{"compound": "amorphous Al2O3 with 7.2 OH per nm²", "system": "surface Al atom (bonded to 6 O; 2.8 Å below the surface's top heavy atom)", "method": "PBEsol ΔSCF on r²SCAN+rVV10 geometries", "remark": "one small patch, and a learned potential made the glass; the surface is metastable, as it has a lower form; its calibration, in a metal, may not carry over", "Al 2p3/2 BE (vs. E_vac, one-point calibration to experiment) [eV]": 79.37}
{"compound": "RuAl(110) (clean surface)", "system": "surface Al atom (bonded to 6 Ru and 2 Al, and to O of the adsorbate; level with the adsorbate-free surface's top heavy atom) beside reacted SOCl2 (split into OS (on Al and Ru) and 2 × Cl (on Al and Ru)), coverage 1.00 per nm²", "method": "r²SCAN ΔSCF on r²SCAN+rVV10 geometries", "remark": "its lab check passed, but had no case like this; its calibration, in a metal, may not carry over; other products may be lower", "Al 2p3/2 BE (vs. E_F, one-point calibration to experiment) [eV]": 72.28}
{"compound": "AlN(10-10), with one F on each top Al and one H on each top N", "system": "surface Al atom (bonded to F and 3 N; 1.6 Å below the surface's top heavy atom; one of 6 alike)", "method": "r²SCAN ΔSCF on r²SCAN+rVV10 geometries", "remark": "its lab check passed, but had no case like this; its calibration, in a metal, may not carry over", "Al 2p3/2 BE (vs. E_vac, one-point calibration to experiment) [eV]": 80.33}
{"compound": "bare NiAl(110)", "system": "surface Al atom (bonded to 6 Ni and 4 Al, and to Cl of the adsorbate; 0.1 Å above the adsorbate-free surface's top heavy atom; one of 3 alike) beside reacted GeCl4 (split into Cl3Ge (on Al and Ni) and Cl (on Al and Ni)), coverage 1.08 per nm²", "method": "RPBE ΔSCF on r²SCAN+rVV10 geometries", "remark": "its lab check passed, but had no case like this; its calibration, in a metal, may not carry over; other products may be lower", "Al 2p3/2 BE (vs. E_F, one-point calibration to experiment) [eV]": 72.86}